Computed values

crystal & case & functional & remark & result \\
\hline
Si$_2$H$_6$* → 2 SiH$_3$* on Br-precovered Mo(321) (6.3 Br/nm²) & 1.11 nm² surface supercell & rev-vdW-DF2 & not checked against measurements; an adsorbed state may be short-lived; it may split as it lands; the layer rearranges into a higher form than its reference, and a lower one may exist & surface reaction energy ΔE, each adsorbate in its own cell -2.14 eV \\
the gas-phase dissociation W(O)Et4 → WEt4 + O & - & B2GP-PLYP-D3(BJ)//ωB97X-D3(BJ) & not checked against measurements & bond dissociation energy (BDE) at 0 K 6.73 eV \\
reaction Ir(hfac)(CO)2* + O* → Ir(CF3C(O)CC(CF3)O)(CO)2* + OH* on Ir(100) & hfac: hexafluoroacetylacetonate & harmonic transition-state theory on rev-vdW-DF2 & this method missed its lab check on barriers & log10 of the forward rate constant in site⁻¹ s⁻¹ at 200 °C and unit coverages 2.9; log10 of the forward rate constant in site⁻¹ s⁻¹ at 300 °C and unit coverages 4.7; log10 of the forward rate constant in site⁻¹ s⁻¹ at 400 °C and unit coverages 6.0; 300 °C reverse rate constant per site at unit coverages, log10(k/s⁻¹) 1.0 \\
the reaction Al(N(CH3)2)3* → Al(N(CH3)2)2* + N(CH3)2* on Al-terminated θ-CuAl2(001) precovered with 1.1 iPr-amd per nm² & 1.83 nm² cell, iPr-amd: N,N'-diisopropylacetamidinate & RPBE//rev-vdW-DF2 & the surface itself rearranges & reaction barrier measured from the adsorbed reactant 0.99 eV \\